| crystal | case | theory | remark | result |
|---|---|---|---|---|
| a-InGaZnO4 (cooling rate 270 K/ps) | O atom (neighbours Ga at 1.84 Å (which has 4 O), In at 2.10 Å (5 O), In at 2.13 Å (6 O)), defect-free, melt-quenched sample 8, broadened by 1 eV, energy scale aligned to the experimental peak of ZnO | r2SCAN with half a core hole | such values missed their lab check; a learned potential made the glass | O K-edge absorption onset at a cross section of 0.25 Mb 531.57 eV; O K-edge XAS centroid (528–548 eV) 538.75 eV; energy of the 1st of 2 peaks in the oxygen K-edge X-ray absorption spectrum 534.1 eV; energy position of oxygen K-edge XANES peak 2 of 2 539.9 eV |
| amorphous oxide with a metal composition of In:Ga:Zn = 1:3:6 | O atom (neighbours Ga at 1.84 Å (which has 4 O), Zn at 1.93 Å (4 O), In at 2.21 Å (6 O); 3.0 Å from the defect) at an O vacancy (charge +2; the missing O was bonded to 1 Ga and 3 Zn; nearest metals Zn at 2.0 Å, Zn at 2.0 Å, Ga at 2.2 Å, Zn at 2.8 Å and Ga at 3.0 Å), broadening of 1 eV, energy axis shifted so the ZnO peak matches experiment | r2SCAN with a full core hole | such values missed their lab check; a learned potential made the glass; includes a lasting rearrangement of the glass | O K-edge absorption onset at a cross section of 0.25 Mb 531.67 eV; O K-edge XAS centroid (528–548 eV) 538.57 eV; energy of the 1st of 3 peaks in the oxygen K-edge X-ray absorption spectrum 533.3 eV; energy position of oxygen K-edge XANES peak 2 of 3 537.3 eV; O K-edge XAS peak energy E_peak (3rd of 3) 544.7 eV |
| amorphous oxide with a metal composition of In:Ga:Zn = 2:1:3 | O atom (neighbours Zn at 1.93 Å (which has 5 O), Zn at 2.02 Å (4 O), Zn at 2.09 Å (5 O), In at 2.17 Å (6 O)), defect-free, melt-quenched sample 4, broadened by 1 eV, energy scale aligned to the experimental peak of ZnO | r2SCAN with half a core hole | such values missed their lab check; a learned potential made the glass | O K-edge absorption onset at a cross section of 0.25 Mb 531.83 eV; O K-edge XAS centroid (528–548 eV) 538.52 eV; energy of the absorption maximum in the single-peaked O K-edge spectrum 537.8 eV |
| amorphous oxide with a metal composition of In:Ga:Zn = 1:4:1 | O atom (neighbours Ga at 1.83 Å (which has 4 O), Ga at 1.92 Å (5 O), In at 2.12 Å (6 O); 3.65 Å from the defect) at an O vacancy (charge 0; the missing O was bonded to 1 In and 2 Ga; nearest metals In at 1.2 Å, Ga at 1.6 Å, Ga at 3.2 Å, Ga at 3.3 Å and Ga at 3.4 Å), broadening of 1 eV, energy axis shifted so the ZnO peak matches experiment | r2SCAN with half a core hole | such values missed their lab check; a learned potential made the glass; includes a lasting rearrangement of the glass | O K-edge absorption onset at a cross section of 0.25 Mb 531.85 eV; O K-edge XAS centroid (528–548 eV) 539.27 eV; energy of the 1st of 3 peaks in the oxygen K-edge X-ray absorption spectrum 533.6 eV; energy position of oxygen K-edge XANES peak 2 of 3 535.8 eV; O K-edge XAS peak energy E_peak (3rd of 3) 541.0 eV |
| amorphous In-Zn-O with In:Zn = 1:2 | O atom (neighbours Zn at 1.96 Å (which has 4 O), Zn at 1.97 Å (4 O), Zn at 2.07 Å (4 O), In at 2.21 Å (6 O)), defect-free, melt-quenched sample 5, broadened by 1 eV, energy scale aligned to the experimental peak of ZnO | LAK with a full core hole on r2SCAN geometries | such values missed their lab check; a learned potential made the glass | O K-edge absorption onset at a cross section of 0.25 Mb 531.98 eV; O K-edge XAS centroid (528–548 eV) 538.33 eV; energy of the 1st of 4 peaks in the oxygen K-edge X-ray absorption spectrum 533.9 eV; energy position of oxygen K-edge XANES peak 2 of 4 535.2 eV; O K-edge XAS peak energy E_peak (3rd of 4) 543.2 eV; oxygen K-edge absorption peak energy (4th of 4 peaks) 547.2 eV |
| amorphous oxide with a metal composition of In:Ga:Zn = 2:3:1 | O atom (neighbours Ga at 1.87 Å (which has 4 O), Ga at 1.87 Å (4 O), Ga at 1.92 Å (4 O)), defect-free, melt-quenched sample 8, broadened by 1 eV, energy scale aligned to the experimental peak of ZnO | r2SCAN with half a core hole | such values missed their lab check; a learned potential made the glass | O K-edge absorption onset at a cross section of 0.25 Mb 533.25 eV; O K-edge XAS centroid (528–548 eV) 539.29 eV; energy of the 1st of 3 peaks in the oxygen K-edge X-ray absorption spectrum 536.5 eV; energy position of oxygen K-edge XANES peak 2 of 3 539.9 eV; O K-edge XAS peak energy E_peak (3rd of 3) 542.2 eV |
| amorphous In-Ga-O with In:Ga = 1:2 | O atom (neighbours Ga at 1.97 Å (which has 5 O), In at 2.15 Å (5 O), Ga at 2.15 Å (6 O), In at 2.28 Å (6 O)), defect-free, melt-quenched sample 1, broadened by 1 eV, energy scale aligned to the experimental peak of ZnO | r2SCAN with half a core hole | such values missed their lab check; a learned potential made the glass | O K-edge absorption onset at a cross section of 0.25 Mb 532.11 eV; O K-edge XAS centroid (528–548 eV) 538.43 eV; energy of the 1st of 4 peaks in the oxygen K-edge X-ray absorption spectrum 534.4 eV; energy position of oxygen K-edge XANES peak 2 of 4 536.5 eV; O K-edge XAS peak energy E_peak (3rd of 4) 539.1 eV; oxygen K-edge absorption peak energy (4th of 4 peaks) 542.3 eV |
| amorphous Ga-Zn-O with Ga:Zn = 1:1 | O atom (neighbours Ga at 1.84 Å (which has 4 O), Ga at 1.85 Å (4 O), Ga at 2.01 Å (5 O)), defect-free, melt-quenched sample 2, broadened by 1 eV, energy scale aligned to the experimental peak of ZnO | r2SCAN with half a core hole | such values missed their lab check; a learned potential made the glass | O K-edge absorption onset at a cross section of 0.25 Mb 533.23 eV; O K-edge XAS centroid (528–548 eV) 539.28 eV; energy of the 1st of 4 peaks in the oxygen K-edge X-ray absorption spectrum 535.6 eV; energy position of oxygen K-edge XANES peak 2 of 4 538.6 eV; O K-edge XAS peak energy E_peak (3rd of 4) 540.5 eV; oxygen K-edge absorption peak energy (4th of 4 peaks) 546.0 eV |
| amorphous Ga-Zn oxide (Ga:Zn = 2:1) | O atom (neighbours Ga at 1.83 Å (which has 3 O), Ga at 1.98 Å (5 O), Ga at 2.07 Å (5 O); 2.87 Å from the defect) at an O vacancy (charge 0; the missing O was bonded to 2 Ga and 1 Zn; nearest metals Ga at 1.5 Å, Ga at 1.6 Å, Zn at 1.6 Å, Zn at 3.7 Å and Ga at 3.8 Å), 1 eV broadening, energy scale calibrated to ZnO's measured peak | LAK with a full core hole on r2SCAN geometries | such values missed their lab check; a learned potential made the glass | O K-edge absorption onset at a cross section of 0.25 Mb 531.65 eV; O K-edge XAS centroid (528–548 eV) 538.98 eV; energy of the 1st of 2 peaks in the oxygen K-edge X-ray absorption spectrum 534.5 eV; energy position of oxygen K-edge XANES peak 2 of 2 539.3 eV |
| amorphous Ga-Zn-O with Ga:Zn = 1:5 | O atom (neighbours Ga at 1.85 Å (which has 4 O), Zn at 1.88 Å (4 O), Zn at 1.91 Å (4 O)), defect-free, melt-quenched sample 2, broadened by 1 eV, energy scale aligned to the experimental peak of ZnO | LAK with a full core hole on r2SCAN geometries | such values missed their lab check; a learned potential made the glass | O K-edge absorption onset at a cross section of 0.25 Mb 531.87 eV; O K-edge XAS centroid (528–548 eV) 538.67 eV; energy of the 1st of 3 peaks in the oxygen K-edge X-ray absorption spectrum 535.2 eV; energy position of oxygen K-edge XANES peak 2 of 3 538.7 eV; O K-edge XAS peak energy E_peak (3rd of 3) 542.8 eV |
| amorphous In-Zn-O with In:Zn = 2:1 | O atom (neighbours Zn at 1.91 Å (which has 4 O), In at 2.08 Å (6 O), In at 2.12 Å (5 O)), defect-free, melt-quenched sample 1, broadened by 1 eV, energy scale aligned to the experimental peak of ZnO | r2SCAN with a full core hole | such values missed their lab check; a learned potential made the glass | O K-edge absorption onset at a cross section of 0.25 Mb 531.48 eV; O K-edge XAS centroid (528–548 eV) 538.12 eV; energy of the 1st of 3 peaks in the oxygen K-edge X-ray absorption spectrum 534.2 eV; energy position of oxygen K-edge XANES peak 2 of 3 538.5 eV; O K-edge XAS peak energy E_peak (3rd of 3) 543.6 eV |
| amorphous Ga-Zn oxide (Ga:Zn = 1:2) | O atom (neighbours Ga at 1.86 Å (which has 4 O), Ga at 1.91 Å (4 O), Zn at 2.05 Å (4 O), Zn at 2.05 Å (4 O); 3.43 Å from the defect) at an O vacancy (charge +2; the missing O was bonded to 1 Ga and 2 Zn; nearest metals Zn at 2.5 Å, Zn at 2.5 Å, Ga at 2.9 Å, Ga at 3.1 Å and Ga at 3.4 Å), 1 eV broadening, energy scale calibrated to ZnO's measured peak | r2SCAN with half a core hole | such values missed their lab check; a learned potential made the glass; includes a lasting rearrangement of the glass | O K-edge absorption onset at a cross section of 0.25 Mb 532.89 eV; O K-edge XAS centroid (528–548 eV) 539.54 eV; energy of the 1st of 2 peaks in the oxygen K-edge X-ray absorption spectrum 535.6 eV; energy position of oxygen K-edge XANES peak 2 of 2 538.2 eV |
| amorphous In-Zn oxide (In:Zn = 1:5) | O atom (neighbours Zn at 1.99 Å (which has 4 O), Zn at 2.00 Å (4 O), Zn at 2.06 Å (4 O), In at 2.08 Å (5 O)), defect-free, quenched sample 3, 1 eV broadening, energy scale calibrated to ZnO's measured peak | r2SCAN with half a core hole | such values missed their lab check; a learned potential made the glass | O K-edge absorption onset at a cross section of 0.25 Mb 531.48 eV; O K-edge XAS centroid (528–548 eV) 538.58 eV; energy of the 1st of 3 peaks in the oxygen K-edge X-ray absorption spectrum 535.1 eV; energy position of oxygen K-edge XANES peak 2 of 3 537.9 eV; O K-edge XAS peak energy E_peak (3rd of 3) 546.4 eV |
| amorphous In-Ga-O with In:Ga = 2:1 | O atom (neighbours Ga at 1.82 Å (which has 4 O), Ga at 1.94 Å (5 O), In at 2.16 Å (6 O)), defect-free, melt-quenched sample 5, broadened by 1 eV, energy scale aligned to the experimental peak of ZnO | LAK with a full core hole on r2SCAN geometries | such values missed their lab check; a learned potential made the glass | O K-edge absorption onset at a cross section of 0.25 Mb 532.22 eV; O K-edge XAS centroid (528–548 eV) 538.72 eV; energy of the 1st of 3 peaks in the oxygen K-edge X-ray absorption spectrum 534.5 eV; energy position of oxygen K-edge XANES peak 2 of 3 538.2 eV; O K-edge XAS peak energy E_peak (3rd of 3) 546.3 eV |
| amorphous In-Ga-O with In:Ga = 1:5 | O atom (neighbours Ga at 1.87 Å (which has 5 O), Ga at 1.88 Å (4 O), Ga at 1.96 Å (4 O); 2.87 Å from the defect) at an O vacancy (charge +2; the missing O was bonded to 2 In and 2 Ga; nearest metals Ga at 2.0 Å, In at 2.4 Å, In at 3.0 Å, Ga at 3.1 Å and In at 3.3 Å), broadening of 1 eV, energy axis shifted so the ZnO peak matches experiment | LAK with a full core hole on r2SCAN geometries | such values missed their lab check; a learned potential made the glass; includes a lasting rearrangement of the glass | O K-edge absorption onset at a cross section of 0.25 Mb 532.23 eV; O K-edge XAS centroid (528–548 eV) 538.73 eV; energy of the 1st of 4 peaks in the oxygen K-edge X-ray absorption spectrum 534.0 eV; energy position of oxygen K-edge XANES peak 2 of 4 536.7 eV; O K-edge XAS peak energy E_peak (3rd of 4) 538.2 eV; oxygen K-edge absorption peak energy (4th of 4 peaks) 541.6 eV |
| amorphous In-Zn-O with In:Zn = 1:3 | O atom (neighbours Zn at 1.89 Å (which has 3 O), Zn at 1.95 Å (4 O), Zn at 1.97 Å (5 O), In at 2.14 Å (5 O); 2.17 Å from the defect) at an O vacancy (charge 0; the missing O was bonded to 1 In and 3 Zn; nearest metals In at 1.7 Å, Zn at 1.8 Å, Zn at 2.1 Å, Zn at 2.5 Å and In at 3.3 Å), broadening of 1 eV, energy axis shifted so the ZnO peak matches experiment | r2SCAN with a full core hole | such values missed their lab check; a learned potential made the glass; it may ionize in a larger cell | O K-edge absorption onset at a cross section of 0.25 Mb 531.75 eV; O K-edge XAS centroid (528–548 eV) 539.06 eV; energy of the 1st of 3 peaks in the oxygen K-edge X-ray absorption spectrum 535.4 eV; energy position of oxygen K-edge XANES peak 2 of 3 537.0 eV; O K-edge XAS peak energy E_peak (3rd of 3) 542.7 eV |
| amorphous In-Zn oxide (In:Zn = 5:1) | O atom (neighbours In at 2.12 Å (which has 6 O), In at 2.15 Å (5 O), In at 2.18 Å (6 O)), defect-free, quenched sample 1, 1 eV broadening, energy scale calibrated to ZnO's measured peak | r2SCAN with a full core hole | such values missed their lab check; a learned potential made the glass | O K-edge absorption onset at a cross section of 0.25 Mb 530.84 eV; O K-edge XAS centroid (528–548 eV) 538.06 eV; energy of the 1st of 3 peaks in the oxygen K-edge X-ray absorption spectrum 532.9 eV; energy position of oxygen K-edge XANES peak 2 of 3 537.7 eV; O K-edge XAS peak energy E_peak (3rd of 3) 539.1 eV |
| amorphous oxide with a metal composition of In:Ga:Zn = 3:1:1 | O atom (neighbours Ga at 1.90 Å (which has 4 O), Zn at 2.01 Å (4 O), In at 2.17 Å (5 O), In at 2.28 Å (6 O)), defect-free, melt-quenched sample 6, broadened by 1 eV, energy scale aligned to the experimental peak of ZnO | r2SCAN with a full core hole | such values missed their lab check; a learned potential made the glass | O K-edge absorption onset at a cross section of 0.25 Mb 532.39 eV; O K-edge XAS centroid (528–548 eV) 538.60 eV; energy of the 1st of 3 peaks in the oxygen K-edge X-ray absorption spectrum 534.3 eV; energy position of oxygen K-edge XANES peak 2 of 3 538.2 eV; O K-edge XAS peak energy E_peak (3rd of 3) 545.6 eV |
| amorphous oxide with a metal composition of In:Ga:Zn = 5:1:6 | O atom (of a hydroxyl; neighbours In at 2.23 Å (which has 6 O), In at 2.30 Å (6 O), In at 2.48 Å (6 O); H at 0.974 Å; 0.97 Å from the defect) at interstitial H (charge +1; as a hydroxyl; nearest metals In at 2.6 Å, Zn at 2.7 Å, In at 2.8 Å, In at 2.8 Å and Ga at 2.9 Å), broadening of 1 eV, energy axis shifted so the ZnO peak matches experiment | r2SCAN with a full core hole | such values missed their lab check; a learned potential made the glass | O K-edge absorption onset at a cross section of 0.25 Mb 533.35 eV; O K-edge XAS centroid (528–548 eV) 538.99 eV; energy of the 1st of 3 peaks in the oxygen K-edge X-ray absorption spectrum 535.5 eV; energy position of oxygen K-edge XANES peak 2 of 3 538.6 eV; O K-edge XAS peak energy E_peak (3rd of 3) 546.5 eV |
| amorphous oxide with a metal composition of In:Ga:Zn = 2:1:1 | O atom (neighbours Ga at 1.89 Å (which has 4 O), Zn at 2.02 Å (4 O), In at 2.27 Å (6 O), In at 2.35 Å (6 O)), defect-free, melt-quenched sample 6, broadened by 1 eV, energy scale aligned to the experimental peak of ZnO | r2SCAN with half a core hole | such values missed their lab check; a learned potential made the glass | O K-edge absorption onset at a cross section of 0.25 Mb 531.78 eV; O K-edge XAS centroid (528–548 eV) 538.73 eV; energy of the 1st of 2 peaks in the oxygen K-edge X-ray absorption spectrum 534.2 eV; energy position of oxygen K-edge XANES peak 2 of 2 539.0 eV |